Computed values

Compound  Space group  System  Method  Remark  Result
BaIn<sub>3</sub>Bi(100)  #107  4.9-Å-thick slab  HISS  doubtful: it includes the strain energy of another functional's geometry  surface energy σ 0.41 J/m^2
Mo<sub>4</sub>MnB<sub>2</sub>Si  #69  -  GGA-PBEsol  not the ground state  density of electronic states g(E) within roughly 0.4 eV on either side of the Fermi level 0.639 states/eV per atom; spin polarisation of the electronic states near the Fermi level 13.34 %; largest atomic spin magnetic moment 1.866 μ_B
InAl<sub>3</sub>N<sub>4</sub>  #160  -  r²SCAN  -  calculated largest eigenvalue gap in the neighborhood of the Fermi level 1.723 eV; calculated E<sub>LUMO</sub> − E<sub>HOMO</sub> 1.723 eV
ZrSiO4  I41/amd  Cr substituting for Zr, 1 in 6  r²SCAN  -  net μ<sub>spin</sub> per cell 2 μ_B; largest atomic spin magnetic moment 2.088 μ_B
MgPtIn<sub>4</sub>  #140  -  MACE-MPA-0 (machine-learned potential)  -  wavenumber of the lowest-lying optical phonon at the Brillouin zone centre (negative if imaginary) 53.64 cm^-1
Ca<sub>5</sub>MnSe<sub>6</sub>  #12  neutral vacant Ca site (Va<sub>Ca</sub>) (site 1 of 3), supercell of 36 atoms  HSE  -  calculated largest eigenvalue gap in the neighborhood of the Fermi level 1.920 eV; calculated E<sub>LUMO</sub> − E<sub>HOMO</sub> 0.000 eV; net μ<sub>spin</sub> per cell 13 μ_B; largest atomic spin magnetic moment 4.596 μ_B
ZrSeTe  #11  freestanding sheet, 2L  r2SCAN+D3(BJ)  -  ionization potential (IP) 5.11 eV
Ca<sub>2</sub>Pd<sub>4</sub>CuAs<sub>3</sub>  #115  -  HISS  -  density of electronic states g(E) within roughly 0.4 eV on either side of the Fermi level 0.355 states/eV per atom
SrCa<sub>6</sub>Mg<sub>2</sub>  #123  neutral vacant Sr site (Va<sub>Sr</sub>), 36-atom supercell, elemental reference states  GGA-PBEsol  doubtful  defect formation energy 2.07 eV
ZnVO<sub>3</sub>  #63  -  DD-PBE0  -  calculated E<sub>LUMO</sub> − E<sub>HOMO</sub> 4.067 eV; largest atomic spin magnetic moment 1.021 μ_B
Ti6Pt7Al16  Fm-3m  -  r2SCAN+SOC  -  density of electronic states g(E) within roughly 0.4 eV on either side of the Fermi level 0.287 states/eV per atom
W<sub>2</sub>Mo<sub>2</sub>Co(010)  #8  6.3-Å-thick slab  HSE  -  calculated bandgap 0.00 eV
Ta2W4Mo  R-3m  neutral W vacancy (next to 3 Mo, 4 Ta and 7 W), 28-atom cell, from the pure elements  r2SCAN+SOC  doubtful: it includes the strain energy of another functional's geometry  defect formation energy 4.02 eV
V<sub>9</sub>Te<sub>8</sub>  #1  -  BEEF-vdW  doubtful: it includes the strain energy of another functional's geometry  formation energy -0.26 eV atom⁻¹
Fe<sub>7</sub>Al<sub>2</sub>  #164  neutral vacant Fe site (Va<sub>Fe</sub>) (next to 4 Al and 10 Fe), supercell of 36 atoms  r²SCAN  -  density of electronic states g(E) within roughly 0.4 eV on either side of the Fermi level 0.571 states/eV per atom; spin polarisation of the electronic states near the Fermi level -38.40 %; net μ<sub>spin</sub> per cell 64.52 μ_B; largest atomic spin magnetic moment 2.632 μ_B
Al<sub>5</sub>PAsSb<sub>3</sub>  #44  -  HSE  -  formation energy -0.40 eV atom⁻¹